At the DFT-r2SCAN level, CaNi3P2 (C2/m) shows a width of the hyperbolic region of 0.00 eV and an avg. Im ε_inter for λ from 800 to 2500 nm of 30. At the DFT-r2SCAN level, Si3Y4 (I-43d) shows an EFG tensor eigenvalue Vzz for Y of -1.45 ×10²¹ V/m², a η of the EFG at Y of 0.00, an EFG tensor eigenvalue Vzz for Si of 2.42 ×10²¹ V/m² and a η of the EFG at Si of 0.00. According to DFT-r2SCAN, K2O3Sn2 (I213) has a K 3p PDOS per atom integrated over occupied states of 6.0, an occupied K 3p band centre relative to the VBM of -14.21 eV, a Sn 5s PDOS per atom integrated over occupied states of 1.4, an occupied Sn 5s band centre relative to the VBM of -5.48 eV, a Sn 5p PDOS per atom integrated over occupied states of 1.4 and an occupied Sn 5p band centre relative to the VBM of -3.60 eV. At the DFT-r2SCAN level, As2Hf6Ni (P-62m) shows an average QTAIM charge of Hf of 0.96 e, an average QTAIM charge of Ni of -2.04 e and an average QTAIM charge of As of -1.87 e. At the DFT-r2SCAN level, B3Ni5 (I4/mcm) shows an unscreened Drude plasma energy of 3.61 eV, a lowest principal unscreened plasma frequency of 2.82 eV, a lowest volume plasmon energy Ep of 10.67 eV, a LSPR quality factor −ε′/ε″ (λ = 633 nm) of 0.58, a solar absorptance at zero transmittance of 36 % and a T_vis of a 10 nm film of 28 %. According to DFT-r2SCAN, Ru2SiB2 (I4/mmm) has an interband ε2 at 3 eV of 17 and an interband ε2 at 5 eV of 14. At the DFT-r2SCAN level, Y5In (Amm2) shows a ΔEf of -0.15 eV atom⁻¹. According to r2SCAN+rVV10, Ac4S3Si (I4/mmm) has an unscreened Drude plasma energy of 3.91 eV, a lowest principal unscreened plasma frequency of 3.57 eV, a lowest volume plasmon energy Ep of 12.29 eV, a solar absorptance at zero transmittance of 59 %, a T_vis of a 10 nm film of 62 % and a width of the hyperbolic region of 0.00 eV. According to DFT-r2SCAN, SrAgGa2 (Cmcm) has an interband ε2 at 3 eV of 10 and an interband ε2 at 5 eV of 4.9. At the DFT-r2SCAN level, Pd3SrTe (I4mm) shows a real part of the dielectric constant at a wavelength of 633 nm of 2.6 and an imaginary part of the dielectric constant at a wavelength of 633 nm of 14. According to DFT-r2SCAN, CeCu2LiP2 (P-3m1) has an interband ε2 at 3 eV of 11 and an interband ε2 at 5 eV of 9.6. At the DFT-r2SCAN level, Y4NiZn (F-43m) shows an absorption cross section per unit volume of a small sphere in water from 400 to 700 nm of 17 μm²/μm³ and an absorption cross section per unit volume of a small sphere in water from 700 to 1350 nm of 5.7 μm²/μm³.